Calculated properties

Calculations on orthorhombic Mg2ZrGeN4 (space group Pmn21, no. 31) with PET-OMat-S (machine-learned potential) yield a lowest optical phonon at the zone centre (negative if imaginary) of 122.2 cm⁻¹. Calculations on AgLi4NBr2 (space group R-3m) (on the lattice of NaLi4NBr2) with MACE-MPA-0 (machine-learned potential) yield a lowest optical phonon at the zone centre (negative if imaginary) of 36.28 cm⁻¹. Calculations on rhombohedral Cd3ZnSe4 (space group R3m, no. 160) with HSE06 hybrid DFT yield a lowest optical phonon at the zone centre (negative if imaginary) of 30.51 cm⁻¹. With MACE-MPA-0 (machine-learned potential), we obtain for trigonal Ba2SrS3 (space group P-3m1, no. 164) a lowest optical phonon at the zone centre (negative if imaginary) of 63.63 cm⁻¹. Calculations on ScCoSi (space group P4/nmm) (on the lattice of LuCoSi) with r2SCAN meta-GGA yield a lowest optical phonon at the zone centre (negative if imaginary) of 166.9 cm⁻¹. Calculations on orthorhombic CdInNO (space group Pmc21, no. 26) with PBEsol+U+D4 yield a lowest optical phonon at the zone centre (negative if imaginary) of 57.67 cm⁻¹. With PET-OMAD-S (machine-learned potential), we obtain for tetragonal Li2BeGeSe4 (space group I-4, no. 82) a lowest optical phonon at the zone centre (negative if imaginary) of 68.58 cm⁻¹. Calculations on trigonal Sn4TiS4Se6 (space group P3m1, no. 156) (+1.5% (0001) biaxial strain) with SevenNet-l3i5+D3(BJ) (machine-learned potential) yield a lowest optical phonon at the zone centre (negative if imaginary) of 13.80 cm⁻¹. Calculations on D022 vanadium trialuminide (+0.8% axial strain in the [100] direction) with HSE06 hybrid DFT yield a lowest optical phonon at the zone centre (negative if imaginary) of 226.5 cm⁻¹. Calculations on orthorhombic In2GaBBi2Sb2 (space group Pmm2, no. 25) with r2SCAN meta-GGA yield a lowest optical phonon at the zone centre (negative if imaginary) of 34.46 cm⁻¹. With DFT (PBEsol), we obtain for cubic CaPdF6 (space group Fm-3m, no. 225) (lattice fixed to that of SrPdF6) a lowest optical phonon at the zone centre (negative if imaginary) of 62.32 cm⁻¹, a mean electronic relative permittivity of 2.261, a long-wavelength refractive index (mean over directions) of 1.504 and a birefringence (extraordinary less ordinary index) of 0.000. With DFT (PBEsol), we obtain for tetragonal Rb2MgGeTe4 (space group I-42m, no. 121) a lowest optical phonon at the zone centre (negative if imaginary) of 44.01 cm⁻¹. With r2SCAN meta-GGA, we obtain for tetragonal Co2NiZnN (space group P4/mmm, no. 123) a lowest optical phonon at the zone centre (negative if imaginary) of 152.1 cm⁻¹. Calculations on V2B3 (space group Cmcm) with PET-OMat-S (machine-learned potential) yield a lowest optical phonon at the zone centre (negative if imaginary) of 187.3 cm⁻¹. With PET-OMAD-S (machine-learned potential), we obtain for trigonal Hg2Zn4S3Se3 (space group P3m1, no. 156) (+1% axial strain in the [0001] direction) a lowest optical phonon at the zone centre (negative if imaginary) of 22.06 cm⁻¹. Calculations on monoclinic La6Sb2Se3S (space group C2, no. 5) with r2SCAN meta-GGA yield a lowest optical phonon at the zone centre (negative if imaginary) of 69.32 cm⁻¹. Calculations on tetragonal Hg2SnPbAs4 (space group I-42m, no. 121) with SevenNet-0 (machine-learned potential) yield a lowest optical phonon at the zone centre (negative if imaginary) of 16.96 cm⁻¹. With SevenNet-0 (machine-learned potential), we obtain for monoclinic CsAgAlF6 (space group C2, no. 5) (remark: doubtful) a lowest optical phonon at the zone centre (negative if imaginary) of 57.35 cm⁻¹. With r2SCAN+D3(BJ), we obtain for ZrTeS4 (space group P2/m) (+3.6% shear strain between [100] and [010]) a lowest optical phonon at the zone centre (negative if imaginary) of 25.01 cm⁻¹. Calculations on Sn7Ge4Si (space group P3m1) with r2SCAN meta-GGA yield a lowest optical phonon at the zone centre (negative if imaginary) of 28.57 cm⁻¹. With HISS, we obtain for tetragonal TiCuAl2 (space group P4/mmm, no. 123) (lattice fixed to that of ScCuAl2) a lowest optical phonon at the zone centre (negative if imaginary) of 113.1 cm⁻¹. With DFT (PBEsol), we obtain for tetragonal zircon BiVO4 (space group I41/amd) (+4.5% uniaxial strain along [001]) a lowest optical phonon at the zone centre (negative if imaginary) of 37.54 cm⁻¹. Calculations on TaPd (space group P4/nmm) with SevenNet-0 (machine-learned potential) yield a lowest optical phonon at the zone centre (negative if imaginary) of 85.83 cm⁻¹. With r2SCAN meta-GGA, we obtain for tetragonal Ti2PdNi3Al2 (space group P-4m2, no. 115) (strained +4.5% in shear between [001] and [100]) a lowest optical phonon at the zone centre (negative if imaginary) of 86.17 cm⁻¹.